rev-vdW-DF2 predicts that sulfur interstitial in the subsurface region of Pd(100) (1.6 S atoms/nm², most stable site 2.15 to 4.3 Å deep) has a perpendicular height of sulfur measured from the outermost atoms of the clean surface of -3.67 Å, a distance between S and the closest Pd atom of 2.18 Å and a QTAIM charge of S of 0.03 e.